Relaxed structures from a DFT study of an O vacancy near the interface of amorphous SiO2 on monolayer MoS2

They can include metastable forms and reference structures, such as a clean host or a free molecule. Learned potentials proposed many of the starting structures, and made any amorphous part.

A reaction's end (H9Mo16O85S32Si41, charge +1), relaxed in r2SCAN+rVV10:
183
Lattice="12.6898 0 0 0 10.9897 0 0 0 22.2049" pbc="T T T"
S 0.856 0.305 1.413
S 4.032 0.313 1.403
S 7.207 0.31 1.412
S 10.38 0.304 1.422
S 2.443 3.066 1.41
S 5.625 3.06 1.414
S 8.796 3.058 1.418
S 11.965 3.063 1.413
S 0.861 5.811 1.424
S 4.033 5.798 1.422
S 7.199 5.788 1.44
S 10.39 5.802 1.436
S 2.456 8.545 1.449
S 5.622 8.546 1.415
S 11.954 8.546 1.436
S 8.8 8.551 1.417
Mo 0.863 2.139 2.967
Mo 4.034 2.145 2.959
Mo 7.208 2.139 2.974
Mo 10.38 2.143 2.972
Mo 2.447 4.89 2.98
Mo 5.614 4.882 2.984
Mo 8.8 4.883 2.985
Mo 11.969 4.892 2.981
Mo 0.856 7.635 2.989
Mo 4.04 7.625 2.979
Mo 7.216 7.632 2.969
Mo 10.376 7.634 2.989
Mo 2.451 10.392 2.971
Mo 5.618 10.389 2.965
Mo 8.785 10.378 2.974
Mo 11.969 10.38 2.983
S 0.873 0.311 4.527
S 4.032 0.328 4.512
S 7.198 0.307 4.53
S 10.367 0.306 4.521
S 5.617 3.048 4.531
S 8.795 3.05 4.535
S 2.449 3.052 4.526
S 11.973 3.063 4.514
S 0.862 5.804 4.545
S 4.032 5.799 4.541
S 7.208 5.802 4.535
S 10.38 5.799 4.546
S 5.631 8.547 4.509
S 8.783 8.549 4.532
S 2.453 8.559 4.534
S 11.962 8.552 4.549
H 4.891 9.201 6.521
H 11.071 1.026 6.688
O 11.911 1.314 7.065
O 4.59 9.861 7.161
H 12.105 6.657 7.457
O 11.277 3.89 7.723
H 10.095 8.228 7.714
O 9.441 8.941 7.699
O 11.324 6.573 8.014
Si 12.063 2.526 8.097
O 1.016 2.769 8.252
O 7.042 9.8 8.251
Si 5.466 10.1 8.483
Si 11.027 5.146 8.732
Si 8.28 8.908 8.817
O 5.087 0.645 8.94
O 9.503 5.233 9.244
O 7.881 7.37 9.182
Si 1.871 2.005 9.399
O 4.931 3.273 9.416
O 6.837 4.978 9.483
O 11.549 2.078 9.588
Si 4.288 1.823 9.684
O 5.035 9.085 9.663
Si 8.125 5.908 9.804
O 1.028 0.684 9.859
O 12.11 4.834 9.925
O 8.76 9.586 10.204
Si 5.521 4.516 10.291
O 4.41 5.684 10.327
O 1.812 5.711 10.437
O 11.204 10.58 10.427
Si 12.18 0.867 10.452
O 1.46 3.167 10.796
Si 0.658 4.721 10.908
O 3.15 7.843 10.996
O 9.11 1.065 11.134
Si 4.254 8.998 11.051
Si 9.702 10.53 11.073
Si 3.162 6.258 11.154
O 4.363 1.693 11.307
O 3.403 10.344 11.307
O 8.201 5.895 11.426
H 1.71 2.768 11.663
O 5.758 4.205 11.866
O 12.43 1.316 12
O 10.652 5.801 12.065
O 9.203 3.498 12.192
O 5.339 8.78 12.243
Si 3.728 0.582 12.305
O 6.979 2.04 12.396
Si 8.606 1.999 12.371
Si 9.216 5.117 12.405
O 0.287 4.898 12.469
O 0.837 9.972 12.596
O 9.759 9.96 12.596
O 3.12 5.864 12.733
O 2.284 1.215 12.753
O 12.595 7.504 12.799
Si 0.797 0.557 12.967
Si 11.925 6.05 13.026
Si 6.028 3.168 13.07
O 4.72 0.005 13.443
O 7.277 10.228 13.426
Si 5.753 9.722 13.505
Si 0.734 8.667 13.556
O 9.042 1.203 13.73
O 4.638 2.645 13.759
O 2.242 8.125 13.83
Si 8.823 10.572 13.79
O 8.923 5.428 13.949
Si 2.783 6.622 14.138
O 6.848 3.801 14.324
O 0.365 0.781 14.484
O 11.416 5.969 14.553
O 5.601 8.889 14.865
O 0.032 9.182 14.933
O 1.581 5.906 14.981
O 4.147 6.682 15.009
Si 9.889 5.943 15.137
O 9.267 9.964 15.195
Si 4.048 2.75 15.283
O 2.811 3.759 15.268
O 9.241 7.358 15.564
Si 0.211 10.638 15.642
O 3.517 1.313 15.787
Si 6.767 3.577 15.935
Si 4.851 7.864 15.863
Si 1.786 4.711 16.071
O 5.198 3.325 16.266
Si 9.187 8.795 16.304
O 7.61 2.262 16.396
O 9.929 4.899 16.363
O 11.667 0.124 16.515
O 0.482 3.833 16.509
O 1.57 10.639 16.505
O 3.719 8.697 16.665
O 7.365 4.831 16.773
Si 2.625 0.76 17.023
O 5.921 7.312 16.958
O 10.485 8.816 17.244
O 7.823 9.06 17.157
O 2.416 5.317 17.438
Si 8.816 4.818 17.541
O 9.54 0.999 17.671
O 1.849 1.968 17.753
Si 11.103 0.726 17.901
Si 8.306 2.009 17.857
Si 0.555 2.95 17.901
Si 6.649 8.326 18.022
O 3.596 0.002 18.061
Si 3.844 9.391 18.131
O 11.919 2.093 18.222
O 8.896 3.437 18.373
O 9.101 6.075 18.481
O 5.418 9.254 18.58
O 12.645 8.382 18.655
Si 11.134 8.971 18.718
H 6.711 0.708 18.799
O 7.238 1.497 18.951
Si 2.045 5.139 19.032
O 2.703 8.725 19.05
O 11.247 10.57 19.044
O 0.888 3.983 19.099
O 7.383 7.746 19.335
O 1.48 6.506 19.643
Si 1.282 8.105 19.564
H 3.807 3.928 19.716
Si 8.863 7.139 19.677
O 10.1 8.199 19.709
O 3.356 4.756 19.893
O 0.904 8.772 20.98
O 8.842 6.452 21.126
H 8.034 6.028 21.433
H 1.583 8.795 21.667

A reaction's end (H9Mo16O85S32Si41, charge +1), relaxed in HSE06+D3(BJ):
183
Lattice="12.6898 0 0 0 10.9897 0 0 0 22.2049" pbc="T T T"
S 10.289 0.15 1.511
S 0.768 0.154 1.517
S 3.936 0.16 1.515
S 7.109 0.158 1.508
S 2.355 2.91 1.515
S 5.528 2.905 1.514
S 8.702 2.902 1.507
S 11.877 2.907 1.505
S 3.939 5.648 1.52
S 7.111 5.641 1.519
S 0.774 5.659 1.517
S 10.295 5.651 1.515
S 5.526 8.397 1.516
S 8.705 8.402 1.509
S 11.867 8.397 1.524
S 2.365 8.398 1.553
Mo 0.771 1.988 3.049
Mo 3.943 1.992 3.05
Mo 7.116 1.988 3.048
Mo 10.288 1.99 3.042
Mo 8.707 4.731 3.048
Mo 11.876 4.74 3.046
Mo 7.124 7.48 3.042
Mo 5.525 10.237 3.049
Mo 8.691 10.226 3.045
Mo 2.356 4.737 3.059
Mo 5.526 4.732 3.056
Mo 0.763 7.482 3.063
Mo 3.947 7.473 3.062
Mo 10.284 7.482 3.053
Mo 2.356 10.24 3.062
Mo 11.874 10.228 3.058
S 0.768 0.162 4.594
S 3.942 0.169 4.588
S 7.112 0.158 4.585
S 10.268 0.152 4.567
S 2.355 2.901 4.59
S 5.53 2.901 4.59
S 8.705 2.901 4.585
S 11.877 2.916 4.563
S 3.944 5.644 4.599
S 7.122 5.649 4.584
S 10.286 5.647 4.584
S 0.763 5.65 4.597
S 2.356 8.4 4.596
S 5.541 8.394 4.569
S 8.694 8.396 4.581
S 11.865 8.397 4.597
H 4.88 8.93 6.618
H 10.636 0.966 6.836
O 11.502 1.269 7.113
H 11.897 6.639 7.236
O 4.567 9.43 7.383
O 11.031 3.907 7.693
H 10.186 8.206 7.662
O 9.607 8.983 7.667
O 11.126 6.588 7.806
Si 11.816 2.54 8.02
O 0.773 2.754 7.955
O 7.16 9.806 8.02
Si 5.619 9.996 8.439
Si 10.888 5.217 8.65
O 5.197 0.601 8.662
Si 8.401 9.007 8.721
H 3.08 2.127 9.002
O 9.385 5.3 9.226
O 7.961 7.519 9.184
Si 1.541 2.334 9.304
O 5.436 3.11 9.452
O 6.676 5.296 9.507
Si 4.727 1.727 9.643
O 11.526 2.194 9.599
O 1.028 0.879 9.801
O 12.038 5.047 9.778
Si 8.075 6.056 9.819
O 5.486 9.334 9.89
O 8.781 9.801 10.07
Si 5.552 4.5 10.327
O 4.082 5.127 10.274
O 1.415 3.462 10.436
O 11.234 10.698 10.418
Si 12.194 0.993 10.456
O 1.672 6.04 10.451
Si 0.611 4.864 10.749
O 3.707 7.621 10.706
Si 9.721 10.653 11.028
O 9.145 1.189 11.117
O 4.347 1.478 11.144
Si 3.151 6.177 11.07
Si 4.526 8.915 11.098
O 8.153 5.988 11.432
O 3.445 10.088 11.365
O 5.865 4.291 11.894
O 12.479 1.422 11.987
O 10.594 5.915 12.018
Si 3.72 0.423 12.239
O 9.186 3.599 12.202
O 0.216 4.966 12.32
O 7.009 2.1 12.386
Si 8.639 2.087 12.371
Si 9.188 5.219 12.399
O 5.473 8.708 12.39
O 0.757 10.029 12.546
O 9.728 10.034 12.527
O 3.138 5.931 12.671
O 2.362 1.091 12.751
O 12.532 7.574 12.772
Si 0.823 0.615 12.932
Si 11.903 6.098 12.942
Si 6.099 3.237 13.099
O 4.799 0.031 13.364
Si 0.7 8.723 13.499
O 7.321 10.282 13.523
Si 5.812 9.761 13.58
O 9.085 1.27 13.71
O 4.7 2.718 13.728
O 2.212 8.166 13.719
Si 8.876 10.639 13.782
O 8.911 5.53 13.944
Si 2.789 6.688 14.065
O 0.378 0.834 14.448
O 6.929 3.83 14.352
O 11.432 5.958 14.48
O 1.624 5.945 14.928
O 4.159 6.788 14.924
O 0.066 9.233 14.907
O 5.561 9.038 14.978
Si 9.93 6 15.106
Si 4.101 2.808 15.245
O 2.851 3.792 15.228
O 9.376 10.026 15.165
O 9.346 7.434 15.542
Si 0.28 10.687 15.602
O 3.62 1.364 15.761
Si 4.835 7.906 15.872
Si 6.809 3.623 15.963
Si 1.833 4.755 16.017
O 5.232 3.402 16.242
O 9.959 4.972 16.343
Si 9.251 8.863 16.28
O 7.623 2.299 16.436
O 1.676 10.676 16.395
O 11.789 0.156 16.547
O 0.542 3.876 16.486
O 3.681 8.636 16.732
O 7.411 4.867 16.806
O 5.944 7.34 16.919
Si 2.704 0.79 16.963
O 7.852 9.097 17.083
O 10.508 8.893 17.269
O 2.477 5.369 17.372
Si 8.877 4.867 17.544
O 9.632 1.073 17.607
O 1.904 1.98 17.692
Si 11.181 0.784 17.895
Si 8.389 2.052 17.857
Si 0.638 2.986 17.867
O 3.648 0.02 18.012
Si 6.685 8.364 17.961
Si 3.864 9.411 18.145
O 12.001 2.146 18.222
O 8.982 3.481 18.358
O 9.169 6.096 18.514
O 5.453 9.275 18.543
O 12.674 8.473 18.698
Si 11.159 9.044 18.739
H 6.819 0.754 18.827
O 7.38 1.512 18.991
Si 2.124 5.201 18.964
O 1.009 4.011 19.06
O 2.726 8.825 19.121
O 11.263 10.643 19.06
O 7.435 7.792 19.266
H 3.951 4.079 19.611
O 1.521 6.554 19.561
Si 1.312 8.151 19.587
Si 8.897 7.192 19.671
O 10.128 8.254 19.718
O 3.456 4.871 19.815
O 0.935 8.711 21.045
O 8.821 6.546 21.138
H 8.02 6.096 21.41
H 1.603 8.668 21.736

A reaction's end (H9Mo16O85S32Si41, charge +1), relaxed in HSE06+D3(BJ):
183
Lattice="12.6898 0 0 0 10.9897 0 0 0 22.2049" pbc="T T T"
S 0.799 0.298 1.387
S 3.973 0.304 1.377
S 7.15 0.302 1.384
S 10.325 0.295 1.391
S 8.74 3.048 1.391
S 2.385 3.057 1.385
S 5.569 3.053 1.39
S 11.909 3.052 1.387
S 0.805 5.799 1.397
S 3.977 5.789 1.398
S 7.142 5.779 1.414
S 10.336 5.789 1.406
S 2.403 8.534 1.428
S 5.566 8.536 1.391
S 8.745 8.543 1.389
S 11.903 8.536 1.401
Mo 0.806 2.13 2.923
Mo 3.976 2.137 2.914
Mo 7.153 2.13 2.928
Mo 10.325 2.132 2.925
Mo 2.39 4.88 2.934
Mo 5.558 4.874 2.94
Mo 8.745 4.873 2.936
Mo 11.914 4.88 2.934
Mo 0.8 7.624 2.94
Mo 3.984 7.615 2.937
Mo 7.163 7.624 2.922
Mo 10.322 7.624 2.936
Mo 2.392 10.383 2.925
Mo 5.561 10.381 2.918
Mo 8.73 10.369 2.924
Mo 11.912 10.37 2.933
S 3.971 0.32 4.444
S 5.578 8.538 4.44
S 0.811 0.301 4.464
S 7.145 0.297 4.461
S 10.311 0.294 4.452
S 2.391 3.042 4.461
S 5.56 3.037 4.466
S 8.741 3.04 4.468
S 11.915 3.052 4.45
S 0.804 5.794 4.477
S 3.975 5.789 4.477
S 7.155 5.793 4.468
S 10.326 5.791 4.474
S 2.394 8.549 4.468
S 8.733 8.541 4.462
S 11.906 8.542 4.476
H 5.062 9.326 6.398
H 10.875 1.074 6.727
O 11.749 1.325 7.032
O 4.734 9.973 7.034
H 12.007 6.684 7.418
O 11.216 3.889 7.725
H 10.022 8.199 7.683
O 9.372 8.914 7.68
O 11.2 6.572 7.924
Si 12.024 2.521 8.059
O 0.978 2.705 8.097
O 7.056 9.882 8.362
Si 5.464 10.137 8.442
H 5.687 3.157 8.682
Si 10.974 5.164 8.707
O 5.025 0.672 8.926
Si 8.286 8.942 8.862
O 9.43 5.249 9.213
O 7.837 7.418 9.248
Si 1.762 2.203 9.439
O 5.122 3.187 9.469
O 6.759 5.045 9.538
O 4.916 9.081 9.523
O 11.578 2.106 9.582
Si 4.131 1.739 9.725
Si 8.107 5.95 9.831
O 1.072 0.774 9.864
O 12.053 4.949 9.892
O 8.853 9.599 10.216
O 4.242 5.479 10.397
O 11.257 10.643 10.439
Si 12.242 0.928 10.472
Si 5.538 4.578 10.468
O 1.692 5.896 10.5
O 1.439 3.329 10.585
Si 0.636 4.726 10.848
Si 4.328 9.019 11.005
O 3.311 7.804 11.089
Si 9.77 10.565 11.089
O 9.121 1.081 11.157
Si 3.073 6.244 11.231
O 4.324 1.72 11.326
O 3.469 10.351 11.293
O 8.158 5.88 11.443
O 12.487 1.349 12.019
O 5.799 4.213 11.989
O 10.597 5.867 12.054
O 5.539 8.891 12.076
O 9.211 3.522 12.212
Si 3.749 0.564 12.342
Si 8.647 2.015 12.402
O 7.017 2.059 12.448
O 0.219 4.907 12.411
Si 9.206 5.139 12.424
O 0.82 9.981 12.631
O 9.833 9.995 12.607
O 3.058 5.832 12.793
O 12.546 7.53 12.818
O 2.354 1.099 12.919
Si 0.823 0.576 13.001
Si 11.904 6.058 12.986
Si 6.082 3.148 13.19
O 4.818 0.001 13.411
Si 5.857 9.731 13.434
O 7.369 10.25 13.461
Si 0.696 8.677 13.578
O 9.107 1.228 13.751
O 4.689 2.637 13.846
Si 8.912 10.595 13.809
O 2.183 8.088 13.868
O 8.901 5.455 13.961
Si 2.734 6.6 14.192
O 6.909 3.764 14.432
O 0.311 0.792 14.498
O 11.409 5.937 14.518
O 5.639 8.798 14.711
O 4.126 6.672 15.014
O 0.018 9.195 14.963
O 1.578 5.871 15.072
Si 9.904 5.947 15.13
O 9.359 9.978 15.205
Si 4.083 2.743 15.366
O 2.844 3.74 15.361
O 9.295 7.373 15.567
Si 0.22 10.652 15.655
Si 4.889 7.864 15.787
O 3.588 1.304 15.876
Si 6.802 3.553 16.044
Si 1.805 4.681 16.154
O 5.231 3.326 16.346
Si 9.231 8.806 16.304
O 9.941 4.905 16.355
O 7.628 2.234 16.513
O 1.604 10.65 16.475
O 11.716 0.122 16.587
O 0.513 3.797 16.604
O 3.808 8.764 16.578
O 7.404 4.803 16.875
O 5.961 7.319 16.881
Si 2.651 0.733 17.064
O 7.84 9.075 17.106
O 10.489 8.815 17.29
O 2.431 5.292 17.519
Si 8.887 4.803 17.577
O 9.586 0.972 17.75
O 1.876 1.922 17.819
Si 8.376 2.001 17.948
Si 11.15 0.702 17.974
Si 0.596 2.911 17.987
Si 6.681 8.314 17.963
Si 3.877 9.345 18.091
O 3.584 10.934 18.113
O 11.961 2.062 18.32
O 9.008 3.427 18.404
O 9.199 6.042 18.526
O 5.444 9.204 18.558
O 12.66 8.334 18.669
Si 11.161 8.944 18.752
O 2.739 8.591 18.939
H 6.804 0.747 18.969
O 7.338 1.532 19.089
Si 2.067 5.116 19.109
O 11.293 10.532 19.101
O 0.943 3.933 19.189
O 7.431 7.717 19.256
Si 1.318 8.069 19.546
O 1.469 6.472 19.714
Si 8.892 7.127 19.679
O 10.128 8.18 19.747
H 3.857 3.954 19.791
O 3.387 4.767 19.971
O 1.017 8.834 20.926
O 8.789 6.473 21.138
H 7.961 6.075 21.416
H 1.688 8.816 21.615
